DFT results

Formula; Symmetry; Case; Theory; Electronic density of states near the Fermi level (within about 0.2 eV) [states/eV per atom]; Strain energy per atom [meV per atom]; Uniaxial stress σ (positive in tension) [GPa]
SrGaN; P4/nmm, no. 129; -3% uniaxial strain along [100], other dimensions held; r2SCAN; 0.168; 5.790; -3.430